First-principles data

| Compound | Symmetry | System | Functional | Specific surface energy [J/m2] |
|---|---|---|---|---|
| WGa2 | Cmcm | (151) surface | r²SCAN | 1.8 |